Computed values

Within DFT (PBEsol), ZrPtGe [P-43m] is found to have a formation energy of -0.60 eV per atom.
Within MACE-MPA-0 (machine-learned potential), Ti3Co3GeSi2 [P-62m] is found to have a bulk modulus K of 182 GPa.